Calculated properties

Task: estimate the DFT-PBEsol result for NaRuAs (P4/nmm).
Answer: electrical resistivity at 300 K 23.5 μΩ cm

Q: What does a calculation of masses (PBEsol's bands fitted to HSE06's, without spin-orbit coupling) give for InCl (Cmcm)?
A: The assured m*$_{DOS}$,e (HSE06) is 0.47 m_e.

Q: What does DFT (r2SCAN) give for InP?
A: The magnetic moment is 0.00 μ_B/atom.

Task: estimate the a calculation of effective masses (r2SCAN on HSE06's structure, without spin-orbit coupling) result for half-Heusler LiMgSb.
Answer: smallest principal effective mass of holes 0.47 m_e, m$_h$* along the heaviest direction 0.47 m_e, energy separation between the highest and second-highest valence bands at the VBM k-point 0.00 eV, minimum interband spacing to the next-higher band over near-edge electron states 0.92 eV, minimum splitting between the top two valence bands near the VBM 0.00 eV and direction-averaged effective mass of electrons or holes, whichever is heavier (r2SCAN) 0.47 m_e

Task: estimate the r2SCAN, from the optical spectrum result for Ta$_2$Nb$_3$ (Fmmm) (wavelength: 827, thickness: 10).
Answer: intraband plasma energy ħω_p 8.08 eV

Task: estimate the r2SCAN+rVV10 result for CaAuZn (Pnma).
Answer: calculated bandgap 0.00 eV

Task: estimate the DFT (r2SCAN) result for AuInBi (F$\bar{4}$3m).
Answer: magnetic moment 0.00 μ_B/atom

Task: estimate the hybrid DFT (HSE06) result for ScSnCl$_4$F (C2).
Answer: calculated minimum direct energy gap 4.04 eV

Task: estimate the r2SCAN+rVV10 result for KNa$_2$BP$_2$ (P4$_2$/mnm).
Answer: volume 25.1 Å^3/atom

Q: What does hybrid DFT (HSE06) give for Sr2CaMgSn2 (P-4m2)?
A: The calculated bandgap is 0.58 eV.

Task: estimate the r2SCAN+rVV10, from the Fermi surface result for La2H3 (P-3m1).
Answer: average plasma frequency ω$_p$ 3.04 eV

Measurements on InTe (tetragonal, I4/mcm) find an electron mass of 0.09 m_e.
Q: What does DFT (r2SCAN) give for InTe (R3m)?
A: The conduction-band effective mass is 0.15 m_e.

Task: estimate the r2SCAN+rVV10 result for In$_2$Te$_2$S (Cc).
Answer: formation enthalpy -0.50 eV per atom

Task: estimate the DFT (r2SCAN) result for TaCoSi (Pnma).
Answer: volumetric mass density 11.38 g/cm³, decomposition energy (negative if stable) -121 meV atom⁻¹, cohesive energy E$_c$ 6.46 eV per atom and density of states at the Fermi level 0.22 per eV per atom

Q: What does linear response in PBEsol give for LuRh$_3$B$_2$ (P6/mmm)?
A: The λ$_e$-ph is 0.72.

Task: estimate the r2SCAN+rVV10 result for Zn2BeI6 (C222).
Answer: volumetric mass density 4.77 g/cm³, decomposition energy (negative if stable) 5 meV atom⁻¹ and cohesive energy E$_c$ 2.43 eV per atom

Q: What does r2SCAN, static, by perturbation theory give for NaBiTeS (R3m)?
A: The powder d$_{eff}$ in the static limit is 35.96 pm/V and the max. static d$_{eff}$ (all polarizations parallel) is 52.02 pm/V.

Task: estimate the r2SCAN with independent particles and HSE06's gap, at long wavelengths result for Ba$_3$Nb$_6$Si$_4$O$_{26}$ (P$\bar{6}$2m).
Answer: zero-frequency birefringence at the independent-particle level 0.118 and independent-particle refractive index in the long-wavelength limit 2.00

Q: What does r2SCAN+rVV10 give for La$_2$Ga$_2$P (R$\bar{3}$m)?
A: The volume is 25.2 Å^3/atom.

Task: estimate the DFT (r2SCAN) result for SrAg$_4$Cd$_2$ (P4$_2$/mnm).
Answer: formation enthalpy -0.17 eV per atom

Task: estimate the DFT (r2SCAN) result for ThPt3 (Pm-3m).
Answer: volumetric mass density 18.10 g/cm³, decomposition energy (negative if stable) 32 meV atom⁻¹, cohesive energy E$_c$ 6.87 eV per atom and density of states at the Fermi level 0.34 per eV per atom

Q: What does r2SCAN+rVV10 give for NbTe (Pmmn)?
A: The volume is 23.2 Å^3/atom.

Q: What does DFT (r2SCAN) give for CaCu$_2$Ge$_2$ (I4/mmm)?
A: The volume is 17.2 Å^3/atom.

Task: estimate the r2SCAN, of the electrons alone, at long wavelengths result for MgSnF$_6$ (R$\bar{3}$).
Answer: optical anisotropy Δn 0.004 and index of refraction (n) 1.442